Calculated properties

With PET-MAD-S 1.6+D3(BJ) (machine-learned potential), we obtain for GeH$_3$BrClF [Pnma, orthorhombic] a lowest optical phonon at the zone centre (negative if imaginary) of 26.32 cm⁻¹. With PET-OMat-S (machine-learned potential), we obtain for InHgBa [C2/m, monoclinic] a lowest optical phonon at the zone centre (negative if imaginary) of 39.88 cm⁻¹.